Simulation summary

DFT-PBEsol predicts that amorphous Al4Ca (melt-quenched) (remark: a learned potential made the glass) has a typical nearest-neighbor distance r_NN among Ca atoms of 3.71 Å, a typical Ca-to-nearest-Al distance of 3.06 Å and a typical nearest-neighbor distance r_NN among Al atoms of 2.64 Å.